Computed values

crystal & symmetry & system & functional & remark & result \\
\hline
Al₄PAsSb₂ & Cm, No. 8 & (010) surface plane, 4.1-Å-thick slab & DFT-r2SCAN & - & electron affinity 3.6 eV \\
Au3CuIn2 & P4mm & - & SevenNet-0 (machine-learned potential) & without LO-TO splitting & maximum zone-center phonon frequency (no LO-TO splitting) 148 cm^-1 \\
Sb2Se2Te & - & sheet & DFT-HSE06 & - & calculated largest gap near EF 1.163 eV; calculated HOMO-LUMO energy gap ΔEHL 1.163 eV \\
LiBiCl₂Br₂ & Cmmm, No. 65 & V_Li⁰ defect, 24-site supercell & revPBE+D3(BJ) & doubtful & calculated largest gap near EF 2.509 eV \\